HSE06 predicts that the (010) surface of HgZnS2 (Pmc21) (6.9 Å thick film) has a calculated band gap of 2.29 eV.

rev-vdW-DF2 gives the (10-11) surface of Li2SrAg2P2 (R-3m) (11.0 Å thick film) a calculated band gap of 0.28 eV.

HSE06 predicts that MgHg4SeTe4 (Imm2) has a calculated band gap of 0.32 eV.

HSE12 predicts that the (11-20) surface of Li6NCl3 (P-3m1) (5.4 Å thick film) has a calculated band gap of 2.85 eV.

TPSS gives NaLiO2 (Cm) a calculated band gap of 1.73 eV.

DD-RSH-CAM gives CsKTeSe (P3m1) a calculated band gap of 2.41 eV.

BEEF-vdW predicts that the (10-10) surface of Ti3Ni3Ge2Si (P-62m) (16.0 Å thick film) has a calculated band gap of 0.00 eV.

HISS predicts that the (101) surface of YCu4Zn2 (I4/mmm) (7.8 Å thick film) has a calculated band gap of 0.00 eV.

r2SCAN gives the (110) surface of Sn2GeSi2 (C2/m) (8.2 Å film, hydrogen-capped) a calculated band gap of 1.63 eV.

HSE06 gives TiV5W6 (Immm) a calculated band gap of 0.00 eV.

HSE06 predicts that CaHOF (Pmn21) has a calculated band gap of 6.91 eV.

optB86b-vdW gives MgCdSTe (R3m) a calculated band gap of 0.35 eV.

HSE06 gives La2SnO5 (Pbam) a calculated band gap of 3.85 eV.

HSE06 predicts that the (101) surface of Fe4CoGa (P4/mmm) (10.8 Å film) has a calculated band gap of 0.00 eV.

GAM gives ZrRhSb (F-43m) a calculated band gap of 1.02 eV.

PBEsol gives Sr6Hg4Sn3Ge (C2) a calculated band gap of 0.00 eV.

PBEsol predicts that RbNbCl6 (R-3) has a calculated band gap of 2.22 eV.

DD-r²SCANH+SOC predicts that Ag2TaNbO6 (P4/mmm) has a calculated band gap of 3.33 eV.

PBEsol predicts that In3Ga2Te5 (I4/mmm) has a calculated band gap of 0.00 eV.

PBEsol+D3(BJ) predicts that the (11-20) surface of Cd2Hg2STe3 (R3m) (4.5 Å thick film) has a calculated band gap of 1.89 eV.

PBEsol gives the (001) surface of Rh2Zn (I4/mmm) (5.5 Å thick film) a calculated band gap of 0.00 eV.

LDA (VWN) predicts that Sc2IrPt3 (R-3m) has a calculated band gap of 0.00 eV.

LDA gives the (100) surface of beta-RbCrCl3 (C2/m) (12.0 Å film) (remark: not the ground state; doubtful: the cells may differ in a second way, such as a distortion that only some of them made, so their differences needn't come from the stated change) a calculated band gap of 0.21 eV.

HSE06 predicts that the (001) surface of Ir2RhAl8 (Immm) (17.1 Å thick film) has a calculated band gap of 0.00 eV.

r2SCAN predicts that the (110) surface of NbRuNiAl (F-43m) (8.6 Å thick film) has a calculated band gap of 0.00 eV.

PBEsol gives TlF3 (Pnma) a calculated band gap of 1.40 eV.

r2SCAN predicts that Pd2Au8Al (C2/m) has a calculated band gap of 0.00 eV.

HISS predicts that the (11-20) surface of YAgAl4Ge2 (R-3m) (10.5 Å thick film) has a calculated band gap of 0.00 eV.

HSE06 gives CoRh2Se2S2 (Imma) a calculated band gap of 0.00 eV.

PBEsol predicts that a sheet of WReSe4 has a calculated band gap of 0.00 eV.

r²SCAN+D3(BJ)-ATM predicts that the (100) surface of K2HgSeTe (P21/m) (15.9 Å thick film) has a calculated band gap of 1.28 eV.

PBEsol predicts that the (110) surface of SrCa3Ge2 (Pmc21) (12.8 Å thick film) has a calculated band gap of 0.21 eV.